Calculated properties

With transition-state theory on HSE06-D3(BJ)//r²SCAN+rVV10 with a CCSD(T) cluster correction, we obtain for the etch step (*O)2SiF2 + HBr(g) → (*O)SiBrF2 + *OH (HBr breaking the Si-O back bond) on α-quartz SiO2(0001) with a geminal silanol density of 9.7 nm⁻² (1.44 nm² cell) (remark: r2SCAN+rVV10 missed its lab check on barriers) a log10 of the rate of crossing the barrier in s⁻¹ (from the gas at 1 Torr, per free site, 25 °C) of -24.9, a log10 of the rate of crossing the barrier in s⁻¹ (from the gas at 1 Torr, per free site, 250 °C) of -13.5, a log10 of the rate of crossing the barrier in s⁻¹ (from the gas at 1 Torr, per free site, 600 °C) of -7.4, a log10 of the rate constant of crossing the barrier in s⁻¹ (from the adsorbed state, 25 °C) of -22.7, a log10 of the rate constant of crossing the barrier in s⁻¹ (from the adsorbed state, 250 °C) of -8.0 and a log10 of the rate constant of crossing the barrier in s⁻¹ (from the adsorbed state, 600 °C) of -0.2.
With RPBE ΔSCF on r²SCAN+rVV10 geometries, we obtain for a W atom (bonded to 6 F, and to Mo of the surface) of intact adsorbed WF6 on adsorbate-free Mo(110) (coverage 0.89 per nm²) (remark: not checked against measurements; partly dissociated, with a bond stretched by over 18%; at best metastable, as a reacted form is lower; less sure for a transition metal in a compound) a core-level W 4f7/2 binding-energy shift (relative to W bonded to 6 F in gaseous WF6, after adding the adsorbate-free surface's work function) of -7.32 eV.